* neodymium nickel germanide NdNiGe3 in Cmmm, no. 65, (131) surface plane, outermost layer NiGe3, subsurface 2 Nd: r²SCAN E_vac − EF 3.91 eV
* Ga1 N1 O1 Zn1 in Pca2_1, no. 29, C_O: r²SCAN with HSE06 band edges number of unpaired electrons (q = +3) 1, number of unpaired electrons (q = +1) 3, number of unpaired electrons (q = 0) 2, number of unpaired electrons (q = -1) 1, number of unpaired electrons (q = -2) 0.00
* Tm4O4(BO3)Cl in P21/c, O on Cl's site: r²SCAN with HSE06 band edges photoluminescence linewidth at 300 K for recombination of a conduction-band electron with the defect in charge state 0 0.79 eV
* F1 Na5 Nd4 O16 Si4 in I-4, no. 82, H_i, in the growth that favours it most: r²SCAN with HSE06 band edges midgap formation energy 1.34 eV
* rock-salt NaBr(210) surface, outermost layer NaBr, subsurface NaBr: r²SCAN+rVV10 Δz of surface Na (positive away from the slab center) -0.13 angstrom, Δz of surface Br (positive away from the slab center) 0.06 angstrom
* β-Ga2O3, vacancy-mediated zinc diffusion on the gallium sublattice, charge state -4: r²SCAN (remark: The guest and the vacancy have formal charges of one sign, so they may repel, and be kept together only by the definition; this method missed its lab check) activation energy for migration along [0 0 1] 2.06 eV
* nickel platinum silicide Ni3PtSi2 in P4mm, no. 99, (001) surface plane, outermost layer Ni, subsurface Si and, on the other side, outermost layer Pt, subsurface Si: r²SCAN mean surface energy γ 1.82 J m-2, average isotropic surface stress (positive = tensile) 2.8 N/m
* diamond-cubic Si, vacancy-mediated oxygen diffusion on the silicon sublattice, charge state 0, unpaired electrons: 2: HSE (remark: If the spin changes on the way, to 0 unpaired electrons, the barrier in r2SCAN could be as low as 1.97 eV; If the spin changes on the way, to 0 unpaired electrons, the barrier in HSE06 could be as low as 2.16 eV; In r2SCAN, in the smaller cell, this record's own spin lies at only 1.89 eV at the highest saddle of the path with 0 unpaired electrons) migration barrier in all three dimensions 2.44 eV, highest transition state energy for dopant hopping 1.90 eV
* orthorhombic BiF3(001) surface, outermost layer 2 F, subsurface F, from the bulk band edges: HSE electron affinity (EA) 2.03 eV
* K2ZnSb(SH)S3 in P-1, Sb vacancy, in equilibrium with the phases into which the crystal would decompose: r²SCAN with HSE06 band edges (remark: further charges may be stable) formation energy in the +3 charge state with the Fermi level at the valence band maximum 0.16 eV, formation energy in the +2 charge state with the Fermi level at the valence band maximum -0.33 eV, formation energy in the +1 charge state with the Fermi level at the valence band maximum -0.28 eV, formation energy in the 0 charge state with the Fermi level at the valence band maximum 2.18 eV, formation energy in the -1 charge state with the Fermi level at the valence band maximum 3.82 eV, formation energy in the -2 charge state with the Fermi level at the valence band maximum 5.98 eV
* CaV0.5Zr0.5O3 in Pnma, random alloy: r²SCAN+U volume 11.9 Å3/atom
* pectolite (NaCa2Si3O8(OH)), P_Si, site 2i at 0.36 0.76 0.55, in the growth that favours it most: r²SCAN with HSE06 band edges midgap formation energy 1.07 eV